DFT results

crystal, space group, system, theory, remark, result
monoclinic SnCuSbSe3, No. 11, "(010) surface plane, 8.0 Å film", PBEsol, -, surface formation energy 0.30 J/m2
trigonal SnHfS2Te2, No. 156, -, r²SCAN+D3(BJ), -, DOS within ~0.4 eV of EF 0.302 states/eV per atom
tetragonal ScBaP, No. 129, "(100) surface plane, 10.5 Å film", LDA, doubtful: it includes the strain energy of another functional's geometry, surface formation energy 0.99 J/m2
orthorhombic PdSr2Ba3, No. 71, "(100) surface plane, 8.7 Å film", r²SCAN, -, surface formation energy 0.44 J/m2
CsTiTe2, C2/c, "(001) surface, 11.8 Å film", HSE06, -, surface formation energy 0.44 J/m2
Ta4RhCo, P4/mcc, "(101) surface, 5.8 Å film", r²SCAN, -, DOS within ~0.2 eV of EF 0.960 states/eV per atom
tetragonal TiSiO4, No. 113, "(100) surface plane, 10.9 Å film", HSE06, -, theoretical smallest direct gap 3.625 eV
monoclinic Bi2Cs3, No. 15, -, WC, -, DOS within ~0.4 eV of EF 0.883 states/eV per atom
TaHf3Se8, -, "neutral antisite tantalum on the hafnium sublattice (TaHf) (site 2 of 2) in a sheet, 36-atom cell", PBEsol, -, vacuum work function 5.13 eV
orthorhombic AuI, No. 70, "nickel incorporated on the gold sublattice (NiAu), 1 in 16", HSE06, -, theoretical largest Eg near the Fermi energy 2.289 eV; theoretical ε(lowest unoccupied) − ε(highest occupied) 2.289 eV; net magnetic moment of the simulation cell (spin only) 1 Bohr magnetons; maximum spin magnetic moment on a single atom 0.978 Bohr magnetons
orthorhombic VLiPO5, No. 62, "zinc incorporated on the lithium sublattice (Zn_Li), 1 in 4", HSE03, doubtful, theoretical largest Eg near the Fermi energy 1.283 eV
Rb2CuCl2Br2, Cmce, "(110) surface, 9.8 Å film", PBEsol, -, electron affinity 5.40 eV